Calculated properties

Q: What does r2SCAN on HSE06 geometries give for a vacant P site in zinc blende gallium phosphide (F-43m, No. 216) (charge -2, spin 1/2, about C2 symmetry, nucleus: P with 4 Ga at 2.34 to 2.39 Å, 4.49 Å from the atom with the most spin, mean of 2 alike) (remark: this charge is never the stable one; the isotropic part lacks core polarization)?
A: The ³¹P isotropic hyperfine interaction a<sub>iso</sub> is 71.7 MHz and the ³¹P anisotropic hyperfine coupling constant b (A∥ = a + 2b) is 8.32 MHz.

Q: What does HSE06 give for P replacing O in rock salt magnesium oxide (charge +1, spin 1, about D3d symmetry, nucleus: P with 6 Mg at 2.35 Å, part of the defect and with the most spin) (remark: the isotropic part lacks core polarization)?
A: The ³¹P isotropic hyperfine interaction a<sub>iso</sub> is -4.33 MHz and the ³¹P anisotropic hyperfine coupling constant b (A∥ = a + 2b) is -133 MHz.

Task: estimate the r2SCAN on HSE06 geometries result for a vacancy of P in zinc-blende InP (F-43m) (charge +2, spin 1/2, about C3v symmetry, nucleus: P with 4 In at 2.55 to 2.56 Å, 6.27 Å from the atom with the most spin, mean of 6 alike) (remark: this charge is never the stable one; the isotropic part lacks core polarization).
Answer: ³¹P isotropic hyperfine interaction a<sub>iso</sub> 12.0 MHz and ³¹P anisotropic hyperfine coupling constant b (A∥ = a + 2b) 1.21 MHz

Task: estimate the DD-PBE0 on HSE06 geometries result for a complex of Ga replacing Si and P replacing Si in α-quartz silica (P3<sub>2</sub>21, No. 154) (charge -1, spin 1/2, about C1 symmetry, nucleus: P with 4 O at 1.54 to 1.70 Å, part of the defect and with the most spin) (remark: this charge is never the stable one; the isotropic part lacks core polarization).
Answer: ³¹P isotropic hyperfine interaction a<sub>iso</sub> 3225 MHz and ³¹P anisotropic hyperfine coupling constant b (A∥ = a + 2b) 148 MHz

Task: estimate the PBEsol on HSE06 geometries result for P on Si's site in HfSiO4 (I41/amd) (charge -2, spin 1/2, about C1 symmetry, nucleus: P with 3 O at 1.66 to 1.80 Å and 1 Si at 2.44 Å, part of the defect and with the most spin) (remark: this charge is never the stable one; the isotropic part lacks core polarization; in a test radical the isotropic part was over 25% off the all-electron value).
Answer: ³¹P isotropic hyperfine interaction a<sub>iso</sub> 1660 MHz and ³¹P anisotropic hyperfine coupling constant b (A∥ = a + 2b) 167 MHz

Q: What does DD-PBE0 on HSE06 geometries give for C on Si's site next to P on Si's site in β-Si3N4 (P63/m) (charge 0, spin 1/2, about C1 symmetry, nucleus: P with 4 N at 1.54 to 1.69 Å, part of the defect, 3.36 Å from the atom with the most spin) (remark: the isotropic part lacks core polarization)?
A: The ³¹P isotropic hyperfine interaction a<sub>iso</sub> is 5.36 MHz and the ³¹P anisotropic hyperfine coupling constant b (A∥ = a + 2b) is -0.96 MHz.

Task: estimate the HSE06 result for P replacing Al in corundum (aluminum oxide) (charge -1, spin 1/2, about C3 symmetry, nucleus: P with 3 O at 1.88 to 1.90 Å, part of the defect and with the most spin) (remark: the isotropic part lacks core polarization).
Answer: ³¹P isotropic hyperfine interaction a<sub>iso</sub> -232 MHz and ³¹P anisotropic hyperfine coupling constant b (A∥ = a + 2b) 337 MHz

Task: estimate the PBEsol on HSE06 geometries result for P replacing O in monoclinic IGZO (P2/m, No. 10) (Ga and Zn ordered in rows, charge 0, spin 1/2, on the O site with 2 Ga and 2 Zn at a mean 2.03 Å, about Cs symmetry, nucleus: P with 2 Ga at 2.21 Å and 2 Zn at 2.22 to 2.42 Å, part of the defect and with the most spin) (remark: this charge is never the stable one; the isotropic part lacks core polarization; in a test radical the isotropic part was over 25% off the all-electron value).
Answer: ³¹P isotropic hyperfine interaction a<sub>iso</sub> 193 MHz and ³¹P anisotropic hyperfine coupling constant b (A∥ = a + 2b) 198 MHz

Q: What does r2SCAN on HSE06 geometries give for P on O's site in monoclinic HfO2 (P21/c) (charge 0, spin 1/2, on the O site with 3 Hf at a mean 2.08 Å, about C1 symmetry, nucleus: P with 4 Hf at 2.42 to 2.78 Å and 3 O at 2.59 to 2.76 Å, part of the defect and with the most spin) (remark: this charge is never the stable one; the isotropic part lacks core polarization)?
A: The ³¹P isotropic hyperfine interaction a<sub>iso</sub> is 205 MHz and the ³¹P anisotropic hyperfine coupling constant b (A∥ = a + 2b) is 237 MHz.

Q: What does r2SCAN on HSE06 geometries give for P on O's site in β-Ga2O3 (C2/m) (charge 0, spin 1/2, on the O site with 3 Ga at a mean 1.91 Å, about Cs symmetry, nucleus: P with 3 Ga at 2.20 to 2.28 Å, part of the defect and with the most spin) (remark: this charge is never the stable one; the isotropic part lacks core polarization)?
A: The ³¹P isotropic hyperfine interaction a<sub>iso</sub> is 446 MHz and the ³¹P anisotropic hyperfine coupling constant b (A∥ = a + 2b) is 241 MHz.

Task: estimate the r2SCAN on HSE06 geometries result for a complex of P replacing C and an interstitial H atom in 4H-silicon carbide (4H polytype, charge +1, spin 1/2, on the hexagonal site of C, about Cs symmetry, nucleus: P with 1 H at 1.72 Å and 4 Si at 2.15 to 2.18 Å, part of the defect, 1.72 Å from the atom with the most spin) (remark: this charge is never the stable one; the isotropic part lacks core polarization).
Answer: ³¹P isotropic hyperfine interaction a<sub>iso</sub> 157 MHz and ³¹P anisotropic hyperfine coupling constant b (A∥ = a + 2b) 18.8 MHz

Q: What does r2SCAN on HSE06 geometries give for P on N's site in wurtzite GaN (P63mc) (charge +1, spin 1/2, about C1 symmetry, nucleus: P with 4 Ga at 2.23 to 2.29 Å, part of the defect and with the most spin) (remark: the isotropic part lacks core polarization)?
A: The ³¹P isotropic hyperfine interaction a<sub>iso</sub> is 68.3 MHz and the ³¹P anisotropic hyperfine coupling constant b (A∥ = a + 2b) is 99.5 MHz.